Calculated properties

At the PBEsol on HSE06 geometries level, Hf on Al's site next to N on O's site in θ-Al2O3 (space group C2/m) (charge -1, spin 1/2, on the Al site with 6 O at a mean 1.93 Å and the O site with 4 Al at a mean 1.93 Å, about Cs symmetry, nucleus: O with 2 Al at 1.75 to 1.80 Å and 1 Hf at 2.04 Å, 2.04 Å from the atom with the most spin, mean of 2 alike) shows an isotropic ¹⁷O hyperfine coupling a of -36.0 MHz, an axial ¹⁷O hyperfine coupling b (A∥ = a + 2b) of -7.32 MHz, a quadrupole coupling eQVzz/h of ¹⁷O of -1.55 MHz and a net spin on the atom (in its Voronoi cell) of 0.071 electrons. At the HSE06 level, a complex of Zn-site Li and an O monovacancy (Li_Zn–V_O) in zinc(II) oxide (charge 0, spin 1/2, about Cs symmetry, nucleus: O with 4 Zn at 1.94 to 1.99 Å, 1.94 Å from the atom with the most spin, mean of 2 alike, the higher in isotropic coupling's size of 2 such) (remark: this charge is never the stable one) shows a net p spin on the atom (in its PAW sphere) of 0.025 electrons. At the harmonic transition-state theory on RPBE//rev-vdW-DF2 level, I2* → 2 I* on Ni/Si-terminated NiSi(111) with 13.0 O atoms per nm² preadsorbed (1.16 nm² cell) (remark: the layer has a lower arrangement that the search missed; the surface itself rearranges; counts from the reactant's rearranged layer; the top may be too high, as its layer is in a higher form than the reactant's; may include a further rebuilding of the surface; any barrier to entering the layer is left out; only an estimate, as no saddle converged) shows a log10 of the reaction probability per collision from the gas (300 °C, if the layer doesn't block it) of -10.4. According to HSE06 on r2SCAN+rVV10 geometries, tetragonal (P42/nmc) ZrO2 with Ca on 3.12% of the cation sites and W on 3.12% of the cation sites (stress-free, one quasi-random Zr30CaWO64 cell) (remark: not checked against measurements) has a computed band gap (counting any defect levels) of 4.33 eV. At the PBEsol ΔSCF on r2SCAN+rVV10 geometries level, a C atom (bonded to O and 2 C, and to O of the surface) of intact adsorbed hexafluoroacetylacetone (enol) on bare hexagonal La2O3(0001) (coverage 0.83 per nm²) (remark: not checked against measurements; a little less sure, as it converged slowly) shows a core-level C 1s binding-energy shift (relative to C bonded to O and 2 C in gaseous Hhfac, 1.23, 1.43 and 1.54 Å from its heavy neighbours) of -1.33 eV. At the HSE06 on r2SCAN+rVV10 geometries level, TiO2 in the rutile structure with Lu on 1 of the Ti sites and F on 1 of the O sites in 16 formula units (lowest arrangement found, stress-free, space group Cm) (remark: not checked against measurements; the rutile cell can't hold a distortion that may lower it; 4f levels left out) shows a computed band gap of 3.49 eV. According to DD-PBE0 on HSE06 geometries, Si-site Mn (Mn_Si) in sinoite (disilicon dinitride oxide) (charge -1, spin 2, about C1 symmetry, nucleus: Si with 1 O at 1.64 Å and 3 N at 1.67 to 1.74 Å, 3.13 Å from the atom with the most spin) has a net spin on the atom (in its Voronoi cell) of 0.013 electrons. According to HSE06, Te-site As (As_Te) in Mg3CdTe4 (space group P-43m, no. 215) (an ordered alloy, with the pure elements as reservoirs) (remark: not checked against measurements) has a formation energy with Fermi level in mid gap of 1.48 eV, a most stable charge with Fermi level in mid gap of -1 e, a formation energy with Fermi level at valence band top (charge +1) of 1.63 eV and a formation energy with Fermi level at valence band top (charge -1) of 2.85 eV. According to r²SCAN, decohesion at a (111) layer of interstitial hydrogen atoms in carbon (space group Fd-3m, no. 227) (36.48 H per nm² or 2 per primitive cell of the plane, neutral cell, cut between atomic planes 1.54 Å apart) (remark: the guests by themselves already part the crystal) has a traction (at a rigid opening of 0.25 Å) of 0.44 GPa, a traction (at a rigid opening of 0.45 Å) of 0.46 GPa, a traction (at a rigid opening of 0.65 Å) of 0.46 GPa, a traction (at a rigid opening of 0.9 Å) of 0.50 GPa, a traction (at a rigid opening of 1.4 Å) of 0.33 GPa and a traction (at a rigid opening of 2.2 Å) of 0.15 GPa. At the RPBE//rev-vdW-DF2 level, the reaction Hf(NH2)Cp2Cl2* → Hf(HCl)Cp2(NH)Cl* on Hf/N-terminated HfN(100) (remark: this method puts whole depositions too far uphill; an adsorbate's ring lies on the surface, and has nearly left its metal) shows a reaction energy (each species adsorbed separately) of 1.93 eV. According to r²SCAN, B on Si's site next to Be on Si's site in 4H-SiC (space group P63mc) (4H polytype, charge -1, on the Si site with 4 C at 1.89 to 1.90 Å) has a Bader charge of Si (one atom 4.4 Å from the defect's centre) of 2.72 e. According to RPBE//rev-vdW-DF2, the reaction 5/3 AlH3(N(CH3)3)(g) + WBr5(g) → W(s) + 5/3 AlBr3(g) + 5/3 N(CH3)3(g) + 5/2 H2(g) (remark: this method missed its lab check, putting depositions too far uphill) has an electronic reaction energy of -4.44 eV, a reaction free energy with each gas at 1 bar (200 °C) of -6.46 eV, a reaction free energy with each gas at 1 bar (300 °C) of -6.84 eV and a reaction free energy with each gas at 1 bar (400 °C) of -7.23 eV. According to DD-r2SCAN, O-site C (C_O) in monoclinic zirconium dioxide (on the O site with 3 Zr neighbours at a mean 2.09 Å, net spin 1 μB at charge +3 and 2 μB at charge +2) (remark: it has rearranged away from the named sites; one charge is never the lowest (negative U); the spin is unsure; from an extrapolated curve; such values missed their lab check) has a relaxation energy (charge +2, from the geometry of charge +3) of 3.73 eV. According to r2SCAN+rVV10//rev-vdW-DF2, CH3NCH2* dissociating to CH3N* + CH2* on Al/Cu-terminated θ-CuAl2 (101) (remark: the same calculation in rev-vdW-DF2 missed its lab check) has an activation barrier from the adsorbed reactant of 1.51 eV and an energy of the transition state relative to the gas-phase reactant of -0.27 eV. At the optB86b-vdW level, the PtSSe/HfS2 heterobilayer (PtSSe on top, ordered S-Pt-Se from the bottom) at the midpoint between the AbC AbC and AbC BcA stackings (sites lettered from the bottom, anions in capitals, strained to a common lattice) (remark: not checked against measurements; sensitive to the choice of valence shells) shows an energy relative to AbC AbC stacking of 32.50 meV per unit cell and an interlayer spacing between the facing atomic planes of 3.036 Å. At the RPBE ΔSCF on r2SCAN+rVV10 geometries level, a Cl atom (bonded to 3 Ta of the surface) of the adsorbed product of the step WCl5 → WCl4* + Cl* on pristine Ta(110) (coverage 0.81 per nm²) (remark: its lab check passed, but had no case like this; the product may have lower forms) shows a core-level Cl 2p3/2 binding energy (from the Fermi level, calibrated to one measured line) of 199.83 eV. According to ωB97M-V//ωB97X-D3(BJ), the gas-phase protolysis Rh(hfac)(CO)2 + HCl → RhCl(CO)2 + Hhfac (Hhfac: hexafluoroacetylacetone (enol), hfac: hexafluoroacetylacetonate) (remark: this method missed its lab check on activation energies; the saddle lies below the separated products) has an activation enthalpy at 298 K (from separated reactants, singlet path) of 53.8 kJ/mol. According to harmonic transition-state theory on rev-vdW-DF2, the surface reaction cyclo[C(CH2CH3)(O)CHCHCHCH](ads) → EtCp(ads) + O(ads) on Ir(100) (remark: this method missed its lab check on barriers) has a log10 of the forward rate constant in s⁻¹ (200 °C) of 7.6, a log10 of the forward rate constant in s⁻¹ (300 °C) of 8.6, a log10 of the forward rate constant in s⁻¹ (400 °C) of 9.3 and a log10 of the backward rate constant in s⁻¹ (300 °C, per site at unit coverages) of 0.9. At the ωB97M-V//ωB97X-D3(BJ) level, the gas-phase protolysis Pt(MeCp)(CH3)2(OH) + H2O → Pt(MeCp)(CH3)(OH)2 + CH4 (remark: this method missed its lab check on transition metals' reaction enthalpies) shows a reaction enthalpy at 298 K of 29.2 kJ/mol, a Gibbs energy of reaction at 100 °C and 1 bar of 36.5 kJ/mol, a Gibbs energy of reaction at 200 °C and 1 bar of 38.5 kJ/mol, a Gibbs energy of reaction at 300 °C and 1 bar of 40.5 kJ/mol and a Gibbs energy of reaction at 400 °C and 1 bar of 42.6 kJ/mol. According to TASK, In on Al's site near the interface of Al2O3 on As-terminated In0.5Ga0.5As(001) (0.4 Å into the amorphous Al2O3 from interface 1, the upper As-terminated (001) face of In0.5Ga0.5As against Al2O3, at a site bonded to 4 O) (remark: one site in one model; includes a wider rearrangement of the stack; not converged with the cell's size; the same calculation in HSE06 missed its lab check) has an effective correlation energy U (charge -1) of -0.80 eV. At the ωB97X-D3(BJ) level, the gas-phase ligand exchange NbH3Cl2 + BH3 → NbH4Cl + BH2Cl shows a Nb-H distance (new bond in the first product) of 1.78 Å, a Nb-H Mayer bond order (new bond in the first product) of 0.96 and a Hirshfeld charge on the Nb in the first product of 0.66 e. At the rev-vdW-DF2 level, antimony cluster (n = 2) on a bare InP(110) substrate (lowest form found, unreacted with the surface) (remark: the same calculation in r2SCAN+rVV10 missed its lab check) shows a binding energy per atom against isolated adatoms (positive if bound) of 0.33 eV, an energy to detach one atom as an isolated adatom of 0.67 eV and a binding energy per atom against free atoms (positive if bound) of 2.51 eV. According to PBEsol on HSE06 geometries, a complex of Al-site B and Al-site Zr (B_Al–Zr_Al) in aluminum nitride (charge -1, spin 1, about Cs symmetry, nucleus: Zr with 5 N at 2.13 to 2.60 Å, part of the defect and with the most spin) (remark: not checked against measurements; sensitive to the k-mesh) has a quadrupole coupling eQVzz/h of ⁹¹Zr of 21.9 MHz. According to CCSD(T)//ωB97X-D3(BJ), VOCl3 + SiH3N(CH3)2 → VO(N(CH3)2)Cl2 + SiH3Cl (ligand exchange, gas phase) (remark: not checked against measurements) has a reaction enthalpy at 298 K of -73.5 kJ/mol. According to r²SCAN, (Si, Sn)-codoped t-HfO2 (P42/nmc) with dopants on 6.25% and 6.25% of cation sites, respectively (stress-free, one quasi-random Hf28Si2Sn2O64 cell) (remark: not checked against measurements; the tetragonal cell is distorted, and is tetragonal only on average) has a mean optical permittivity of 4.54. At the r2SCAN ΔSCF on HSE06 geometries level, an N atom (bonded to 4 Ga at 1.87 to 2.02 Å; 3.2 Å from the defect's centre; 5.9 Å into the GaN from the interface at the N face (000-1) of GaN) at an N vacancy (charge +3; 6.0 Å into the GaN from the interface at the N face (000-1) of GaN) in a stack of Si3N4 on the polar faces of GaN (remark: atoms' shifts narrowly missed their lab check; one small model of the interface; a final state kept from drawing electrons into an empty level) shows a core-level N 1s binding-energy shift (relative to the same atom without the defect) of 1.26 eV. At the r²SCAN level, O at a vacancy trap on the N sublattice of diniobium nitride (space group P-31m, no. 162) (the lowest of the inequivalent N sites, O next to 6 Nb) shows a Bader charge of O of -1.40 e and a Bader volume of O of 8.8 Å³. At the RPBE ΔSCF on r2SCAN+rVV10 geometries level, a Cl atom (in Cl2HSi; bonded to Si, and to Cu of the surface) of reacted SiHCl3 (split into Cl2HSi (on Cu) and Cl (on Cu)) on pristine Cu(100) (coverage 0.99 per nm²) (remark: not checked against measurements; other products may be lower) shows a core-level Cl 2p3/2 binding-energy shift (relative to Cl bonded to Si in gaseous SiHCl3, after adding the adsorbate-free surface's work function) of -3.17 eV. At the HSE06 on r2SCAN geometries level, a Zn atom (bonded to 4 O; 2.89 Å from the defect) at interstitial H (charge -1; as H on metal; nearest metals In at 1.8 Å, In at 1.9 Å, Zn at 2.9 Å, Zn at 3.0 Å and Zn at 3.2 Å) in non-crystalline In-Zn oxide of metal composition In:Zn = 1:1 (remark: such values missed their lab check; a learned potential made the glass; usually not the lowest form at this charge) shows a quadrupole coupling C_Q of ⁶⁷Zn of 24.9 MHz. According to DLPNO-CCSD(T)/CBS//B3LYP-D4 plus ωB97M-V/SMD solvation, Si-Ge bond breaking by OH⁻(aq) in SiGe modeled as a Si(GeH3)(OH)2-GeH3 cluster (no further explicit waters, etchant at 1 mol/L, associative path) (remark: this method missed its lab check; with so few waters the barrier may be far off; ωB97M-V's barriers for Ge and SiGe are far above those from measured etch rates) has a Gibbs energy barrier at 25 °C (largest rise from the reactants or any minimum reached first) of 61.8 kJ/mol and a log10 of the Eyring rate per bond in s⁻¹ (25 °C, 1 mol/L of etchant) of 2.0. At the HSE06 level, a complex of Hf-site Ti and an O monovacancy (Ti_Hf–V_O) in hafnia (space group Pca21, no. 29) (charge -1, spin 1/2, on the O site with 4 Hf at a mean 2.18 Å, about C1 symmetry, nucleus: Hf with 6 O at 2.04 to 2.21 Å, 3.35 Å from the atom with the most spin) (remark: hardly checked against measurements for such a metal; the electron may be partly the host's own; the isotropic part lacks core polarization) shows an isotropic ¹⁷⁷Hf hyperfine coupling a of -3.92 MHz and an axial ¹⁷⁷Hf hyperfine coupling b (A∥ = a + 2b) of 0.76 MHz. At the r2SCAN+rVV10 level, a loss peak (mostly the Ge-H stretch of GeH bonded to three Ge; the lower in wavenumber of 2 such) in the infrared difference spectrum (after less before, reacting groups only, field normal to the surface, 20 cm-1 line width) of the step S-H* + HfCl4 → S-HfCl3* + HCl on (2×1)-reconstructed Ge(100) surface with each dimer capped by one SH and one H and all SH on the same side of the row (1.3 nm² cell) (remark: the product may have lower forms) shows a harmonic wavenumber of 2057 cm-1.